InCo2AsP in Fmm2, at the lattice parameters of MgCo2AsP by DFT (PBEsol) → mean distance to the closest neighbouring atom 2.329 Å, ⟨d_NN⟩ (In site, 16-fold coordination) 2.977 Å
Y2ZrCu6 in P6/mmm by r2SCAN+D3(BJ)-ATM+SOC → density of states N(E) averaged over approximately E_F ± 0.2 eV 0.657 states/eV per atom
Bi2Te3-type indium sesquitelluride by rVV10 → density of states N(E) averaged over approximately E_F ± 0.2 eV 0.309 states/eV per atom, relative total energy (F-43m phase taken as zero) -1.70 meV/atom
Cs2MnBr4 (cesium tetrabromomanganate) in I4/mmm, at the lattice parameters of Cs2MnCl4 by DFT (PBEsol) → magnetic moment per atom 0.7 μ_B/atom
Ti3PtS8 in R-3m, +1.5% equibiaxial strain in (0001) by AK13 → calculated electronic band gap 0.8 eV
C8H26Al2N4 in P-1, at 1.5 GPa by SCAN+rVV10 → calculated E_g (direct) 4.202 eV
Eu2BiSb2 in Immm, under 1 GPa pressure by DFT (PBEsol) → atomic volume 29 Å3/atom
Cs2MoI3Br3 in P-3m1, +2% biaxial (0001) strain at constant perpendicular cell length by HSEsol → maximum site-projected spin moment 1.791 μB
Sr3RuFe2Se9 in P-3m1 by DFT (r2SCAN) (remark: doubtful) → formation energy -0.8 eV atom⁻¹
cubic nitrogen(IV) oxide by DD-r2SCANH → calculated E_g (direct) 6.585 eV, optical transition energy (median) 9.874 eV
C12H4F4Cl2O2 in P-1 by DFT (LDA) → atomic volume 11 Å3/atom
Cu2B2S3Se in Pc, -3% uniaxial strain along [100] by PET-MAD-S 1.6 (machine-learned potential) → atomic volume 15 Å3/atom
Na3Mn2BiO6 in C2/m, under 15 GPa pressure by PBEsol+U → calculated electronic band gap 1.1 eV
NaLa2TlSe4 in P2/m by DFT (r2SCAN) (remark: doubtful) → average electron effective mass 0.76 m_e
BaSiP2O8 in C2/m by DFT (PBEsol) → atomic volume 12 Å3/atom
C23H11F5Te2S2 in P-1 by rVV10 → bulk elastic modulus 13 GPa
Cu3VSe2Te2 in Cmm2, Cmm2 order by DFT (r2SCAN) → atomic volume 24 Å3/atom
Zn3PbTe4 in Pm-3m by optB88-vdW (remark: doubtful: it includes the strain energy of another functional's geometry) → formation energy -0.2 eV atom⁻¹
VPd2 in Immm, -2% equibiaxial strain in (010) by DFT (r2SCAN) → d_max from Pd to its first coordination shell 2.729 Å, strain perpendicular to the (010) plane 2.720 %
Ca2W2N5 in C2/m by DFT (r2SCAN) → minimum first-shell distance around W 1.778 Å, d_max from W to its first coordination shell 2.134 Å
Ti3TaRu3Co in P4mm by DFT (LDA) → magnetic moment per atom 0.0 μ_B/atom
CaRhCoP2 in I-4m2, at 4 GPa by DFT (r2SCAN) → ΔV/V -3.028 %
Pb3CdSeTe3 in Cm, +3% biaxial (001) strain at constant perpendicular cell length by PET-OMat-S (machine-learned potential) → strain energy 17.17 meV/atom, mean biaxial stress (tension positive) 2.508 GPa
orthorhombic chromium monoboride, +3% [001]/[100] shear strain by r2SCAN+rVV10 → density of states N(E) averaged over approximately E_F ± 0.2 eV 0.599 states/eV per atom, mean Fermi velocity ⟨v_F⟩ 3.636 10⁵ m/s, strain energy 6.990 meV/atom, shear stress 9.133 GPa
VAlO3 in P63/mmc, spins up-up-down-down by hybrid DFT (HSE06) → magnetic moment per atom 0.0 μ_B/atom
C4I4S3 in P-1 by PBEsol+D3(BJ) → atomic volume 23 Å3/atom
BaAl2SnO6 in P4/mmm by DFT (r2SCAN) → cell parameter a 3.801 Å, unit-cell edge length c 7.379 Å, density 6.323 g/cm3, mean distance to the closest neighbouring atom 2.005 Å, minimum first-shell distance around O 1.778 Å, d_max from O to its first coordination shell 1.912 Å
MgHgGe2P4 in I-4, +1.2% axial strain in the [001] direction by DFT (PBEsol) → atomic volume 22 Å3/atom
V7InN2 in P4/mmm by DFT (PBEsol) → atomic volume 12 Å3/atom
HfZr3Si2Ge2 in Pm by PET-MAD-S 1.6 (machine-learned potential) → G_H 75.03 GPa, E_Hill 186.8 GPa, Poisson's ratio (Voigt–Reuss–Hill average) 0.245, v_L (polycrystal) 5.443 km s⁻¹, aggregate shear-wave velocity V_S 3.164 km s⁻¹, Debye temperature (elastic) 398.1 K
CrZr2NbN4 in I-4m2, antiferromagnetic order between adjacent (101) planes by DFT (r2SCAN) → magnetic moment per atom 0.0 μ_B/atom
Mg2AgAlTe4 in I-42m, -1.5% biaxial (100) strain at constant perpendicular cell length by GW (G0W0@HSE06) → calculated electronic band gap 3.3 eV